Computed values

wurtzite CdS(10-10) (P6_3mc, #186), film thickness 7.3 Å by revPBE => calculated minimum direct band gap 1.732 eV; vs experiment: bulk CdS (wurtzite, P63mc): band gap = 2.42 eV (at Γ)